DFT results

Formula  Case  Theory  E_surf [J/m^2]
Ga1 Sb1  (110) facet, 6.6 Å film  PBE  0.47
CsCl-type LiPb  (110) facet, 14.9 Å film  PBEsol  0.55